Computed values

Calculations on Rh incorporated on the Si sublattice in NbSi2 (P6_222, hexagonal) with optB86b-vdW on r2SCAN geometries (remark: not checked against measurements) yield a heat of solution of rhodium (references: bulk Rh and bulk Si) of 1.09 eV.

With HSE06 on r2SCAN geometries, we obtain for a Zn atom (bonded to 4 O at 1.91 to 2.04 Å) (the higher in coupling of 2 such) in amorphous ternary oxide containing indium and zinc in a mole ratio of 1 to 5 (defect-free, melt-quenched sample 4) (remark: such values missed their lab check; a learned potential made the glass) a ⁶⁷Zn NQCC (C_Q) of 23.7 MHz.

With optB88-vdW//rev-vdW-DF2, we obtain for an adlayer of SiF on Ir(100) (1.19 nm² cell) a ΔE_f per adsorbate at θ = 11.8 nm⁻² (ref. HF(g), SiH4(g), H2(g)) of -3.18 eV.

Calculations on the reaction CH3CH(CH3)NH2* → CH3CH(CH3)NH* + H* on Al/Cu-terminated η2-CuAl(001) (axes b < c < a) with harmonic transition-state theory on optB88-vdW//rev-vdW-DF2 (remark: the same calculation in rev-vdW-DF2 missed its lab check on barriers) yield a log10(k_f/s⁻¹) at 200 °C of 4.9, a log10(k_f/s⁻¹) at 300 °C of 6.4, a log10(k_f/s⁻¹) at 400 °C of 7.4, a log10 of the reverse rate constant in s⁻¹ at 300 °C, per site at unit coverages of 2.0 and a log10 of the probability of reaction per surface impingement from the gas at 300 °C of 0.0.

With r2SCAN on r2SCAN+rVV10 geometries, we obtain for a surface F atom (bonded to Si, and to Al of the adsorbate; level with the adsorbate-free surface's top heavy atom) beside intact adsorbed AlMe3 on (0001) surface of β-Si3N4 with 6.0 F/nm² and 6.0 NH/nm² (adsorbed at a surface density of 0.67 × 10¹⁴ per cm²) (remark: at best metastable, as a reacted form is lower) a Q_Bader of F (ground state) of -0.91 e and a QTAIM charge of F in the presence of the core hole, including the hole's charge of -0.10 e.

With LDA + Landauer transport, we obtain for the L10 TiAl(101) / 7.2 O atoms per nm² / L10 TiAl(101) junction (sequence from the lowest layer up, close-packed rows parallel, top and bottom leads aligned) (remark: the same calculation in r2SCAN missed its lab check on sharp joins of pure metals; an idealized interface; its magnetic state is unsure) an areal resistance of 1.96 fΩ m², a 1 − T̄ (T̄ = mean electron transmission probability) of 63.0 % and a Landauer conductance per unit cross-sectional area of 0.3221 ×10¹⁵ S/m².

Calculations on a Ga atom (bonded to 4 O at 1.83 to 1.92 Å) in amorphous In-Ga oxide (In:Ga = 1:5) (defect-free, quenched sample 6) with r²SCAN (remark: such values missed their lab check; a learned potential made the glass) yield a ⁷¹Ga quadrupole coupling constant (C_Q) of 20.1 MHz and an EFG asymmetry parameter η of 0.27.

With PBEsol on HSE06 geometries, we obtain for W incorporated on the Hf sublattice neighboring La incorporated on the Hf sublattice in m-HfO2 (charge 0, spin 1/2, about C1 symmetry, nucleus: Hf with 7 O at 2.04 to 2.22 Å, 3.38 Å from the atom with the most spin) a site spin magnetisation (Voronoi-cell integration) of 0.010 electrons.

Calculations on an O atom (of a hydroxyl; neighbours Zn at 2.01 Å (which has 4 O), In at 2.27 Å (5 O), In at 2.62 Å (7 O); H at 0.970 Å; 0.97 Å from the defect) at interstitial H (charge +1; as a hydroxyl; nearest metals Zn at 2.4 Å, In at 2.7 Å, In at 2.8 Å, Zn at 2.9 Å and Ga at 3.2 Å) in amorphous In-Ga-Zn oxide (In:Ga:Zn = 1:4:1) with LAK ΔSCF on r2SCAN geometries (remark: a learned potential made the glass; without the cell's charged background, about 0.2 eV higher per unit of positive charge) yield an O 1s core-level binding energy shift relative to the O average in the defect-free film of 1.98 eV.

With DD-r2SCAN, we obtain for interstitial C neighboring Sb at a substitutional site in Si (total spin moment of 1 μB in the 0 charge state and 0 μB in the -1 charge state) (remark: such values missed their lab check) a relaxation energy in charge state 0, from the equilibrium geometry of charge state -1 of 0.19 eV, an electron–phonon coupling strength (Huang–Rhys factor) in charge state 0, from the geometry of charge state -1 of 15, a ħΩ (charge 0, 0/-1 configuration coordinate) of 13 meV, a relaxation energy in charge state -1, from the equilibrium geometry of charge state 0 of 0.16 eV, an electron–phonon coupling strength (Huang–Rhys factor) in charge state -1, from the geometry of charge state 0 of 11 and a ħΩ (charge -1, 0/-1 configuration coordinate) of 15 meV.

With r²SCAN, we obtain for Mg on the Ni site at the Σ3 (111)[1-10] symmetric tilt grain boundary of CsCl-type NiAl (3.52 at/nm² of solute) (remark: the solute changed the boundary's structure) a shortest Mg–Ni interatomic distance of 2.59 angstrom, a shortest Mg–Al interatomic distance of 2.62 angstrom and an expansion normal to the boundary relative to the clean boundary of 0.24 angstrom.

With GGA-PBEsol, we obtain for the Ag-doped Σ7 (321)[-111] symmetric tilt grain boundary of fcc Rh (1.23 at/nm² of solute) (remark: the same calculation in r2SCAN missed its lab check) an E_seg at the most stable site (reference: most stable site in bulk Rh, negative = bound) of -0.30 eV.

With r²SCAN, we obtain for a regular Si atom (as a self-trapping site) near the interface of SiO2 on the polar faces of 4H-SiC (1.4 Å into the amorphous SiO2 from interface 1, the Si face, (0001), of 4H-SiC against SiO2, at a site bonded to 4 O, Fermi level at the VBM of 4H-SiC) (remark: one site in one model; not checked against measurements) an E_form in charge state q = 0, referenced to the as-built neutral configuration of 0.00 eV.

Calculations on the reaction Al(CH3CH(CH2)CH3)3* → Al(CH3CH(CH2)CH3)2* + CH3CH(CH2)CH3* on Al-terminated RuAl(100) precovered with 6.2 CO per nm² (1.61 nm² of surface per periodic cell) with harmonic transition-state theory on RPBE//rev-vdW-DF2 (remark: the layer rearranges into a higher form than its reference, and a lower one may exist; an adsorbed state may be short-lived; the barrier may be far too high, as the path may not begin at the reactant's lowest pose; only an estimate, as no saddle converged; may be too fast, as any rise to the separated fragments isn't counted; the reactant is unbound in this method, so this means little) yield a log10(k_f/s⁻¹) at 200 °C of -2.2, a log10(k_f/s⁻¹) at 300 °C of 0.5 and a log10(k_f/s⁻¹) at 400 °C of 2.4.

With HISS + one-dimensional multiphonon theory with HSE06 coupling, we obtain for Os incorporated on the Ge sublattice in argutite (GeO2) (total spin moment of 0 μB in the +2 charge state and 1 μB in the +1 charge state) (remark: a lower electronic state was found; other routes probably dominate; such values missed their lab check badly, and real capture can be far faster) a direct multiphonon hole capture cross-section at 300 K, charge state +1 of 3.5e-23 cm².

Calculations on N incorporated on the O sublattice neighboring Mg incorporated on the Al sublattice in alpha-Al2O3 (charge +1, spin 1/2, about C1 symmetry, nucleus: O with 1 N at 1.42 Å, 1 Mg at 1.95 Å and 2 Al at 1.97 to 2.15 Å, 1.42 Å from the atom with the most spin) with r2SCAN on HSE06 geometries (remark: in a test radical the isotropic part was over 25% off the all-electron value) yield an isotropic ¹⁷O HFCC of -18.1 MHz and a ¹⁷O anisotropic hfi parameter (A∥ − a)/2 of -18.1 MHz.